First-principles data

RPBE run on lone Mo atom adsorbed on W(110) with both in-plane lattice constants expanded by 3% (remark: not checked against measurements) finished: hopping diffusion barrier E_hop along the lowest-barrier direction = 0.816 eV
RPBE run on single molybdenum adatom on Cu(111) whose surface layer is a quarter Zr (remark: not checked against measurements; the added element's arrangement is assumed) finished: hopping diffusion barrier E_hop along the lowest-barrier direction = 0.048 eV
r2SCAN+rVV10 run on homoepitaxial Au adatom on Au(111) under 1.5% biaxial tensile strain (remark: not checked against measurements) finished: hopping diffusion barrier E_hop along the lowest-barrier direction = 0.152 eV
r2SCAN+rVV10 run on isolated F adatom on the clean, Ti-terminated TiN(111) surface (remark: this method missed its lab check on barriers; the program warned about an electronic state; the slab's magnetism may be an artefact) finished: hopping diffusion barrier E_hop along the lowest-barrier direction = 0.420 eV
r2SCAN+rVV10 run on a single Co adatom on Co(0001) with Sn in a quarter of its top layer (remark: not checked against measurements; the added element's arrangement is assumed) finished: hopping diffusion barrier E_hop along the lowest-barrier direction = 0.486 eV
r2SCAN+rVV10 run on Cu monomer on Mg(0001) (remark: this method missed its lab check on barriers) finished: hopping diffusion barrier E_hop along the lowest-barrier direction = 0.017 eV
DFT (PBEsol) run on single Cu adatom on uncoated GaN(10-10) (remark: the same calculation in r2SCAN+rVV10 missed its lab check on barriers) finished: hopping diffusion barrier E_hop along the lowest-barrier direction = 0.607 eV, activation energy for surface diffusion by hopping, second-lowest-barrier direction = 1.113 eV
RPBE run on single molybdenum adatom on Ru(0001) whose surface layer is a quarter Mn (remark: not checked against measurements; the added element's arrangement is assumed) finished: hopping diffusion barrier E_hop along the lowest-barrier direction = 0.954 eV
r2SCAN+rVV10 run on single titanium adatom on Ti(0001) under a 1.5% biaxial compressive strain (remark: not checked against measurements) finished: hopping diffusion barrier E_hop along the lowest-barrier direction = 0.251 eV
RPBE run on a single Fe adatom on Mo(110) (remark: the same calculation in r2SCAN+rVV10 missed its lab check on barriers) finished: hopping diffusion barrier E_hop along the lowest-barrier direction = 0.394 eV
r2SCAN+rVV10 run on N monomer on Pt(111) (remark: this method missed its lab check on barriers; the program warned about an electronic state) finished: hopping diffusion barrier E_hop along the lowest-barrier direction = 0.873 eV
DFT (PBEsol) run on Sn monomer on Ag(111) (remark: the same calculation in r2SCAN+rVV10 missed its lab check on barriers) finished: hopping diffusion barrier E_hop along the lowest-barrier direction = 0.068 eV
r2SCAN+rVV10 run on a single Rh adatom on bare CoSi2(111), ending in a Si-Co-Si trilayer (remark: this method missed its lab check on barriers) finished: hopping diffusion barrier E_hop along the lowest-barrier direction = 1.963 eV
DFT (PBEsol) run on isolated Mo adatom on a pseudomorphic Ru monolayer on Ir(111) (remark: not checked against measurements; the added element's arrangement is assumed) finished: hopping diffusion barrier E_hop along the lowest-barrier direction = 0.586 eV
r2SCAN+rVV10 run on single Zr adatom supported on a MoS2 monolayer sheet (remark: this method missed its lab check on barriers; the adatom is metastable, as it's lower once it enters or rearranges the surface; it may sink or react before it hops; assumes that the spin changes freely along the path) finished: hopping diffusion barrier E_hop along the lowest-barrier direction = 0.660 eV
r2SCAN+rVV10 run on isolated W adatom on graphene (remark: this method missed its lab check on barriers; functionals disagree on its spin) finished: hopping diffusion barrier E_hop along the lowest-barrier direction = 0.007 eV
r2SCAN+rVV10 run on one Al adatom on Si(111):Cl (one Cl on each surface Si) (remark: this method missed its lab check on barriers; may depend on the cell and k-mesh) finished: hopping diffusion barrier E_hop along the lowest-barrier direction = 0.143 eV
rev-vdW-DF2 run on single Cu adatom on uncoated TiC(100) (remark: the same calculation in r2SCAN+rVV10 missed its lab check on barriers) finished: hopping diffusion barrier E_hop along the lowest-barrier direction = 0.224 eV
DFT (PBEsol) run on Mo monomer on Rh(100) (remark: the same calculation in r2SCAN+rVV10 missed its lab check on barriers) finished: hopping diffusion barrier E_hop along the lowest-barrier direction = 1.277 eV, adatom–substrate atom exchange barrier = 1.018 eV
DFT (PBEsol) run on a single W adatom on bare AlN(10-10) (remark: the same calculation in r2SCAN+rVV10 missed its lab check on barriers; assumes that the spin changes freely along the path) finished: hopping diffusion barrier E_hop along the lowest-barrier direction = 0.689 eV, activation energy for surface diffusion by hopping, second-lowest-barrier direction = 2.760 eV
r2SCAN+rVV10 run on Zn monomer on Ni(111) (remark: this method missed its lab check on barriers) finished: hopping diffusion barrier E_hop along the lowest-barrier direction = 0.072 eV
r2SCAN+rVV10 run on a single C adatom on Ta(110) (remark: this method missed its lab check on barriers; the saddle lies beneath the surface) finished: hopping diffusion barrier E_hop along the lowest-barrier direction = 1.695 eV
r2SCAN+rVV10 run on Co monomer on Pd(100) (remark: this method missed its lab check on barriers; the slab's magnetism may be an artefact) finished: hopping diffusion barrier E_hop along the lowest-barrier direction = 0.941 eV, adatom–substrate atom exchange barrier = 0.752 eV
rev-vdW-DF2 run on single F atom adsorbed on the bare Ta-terminated θ-TaN(0001) surface (remark: the same calculation in r2SCAN+rVV10 missed its lab check on barriers) finished: hopping diffusion barrier E_hop along the lowest-barrier direction = 0.447 eV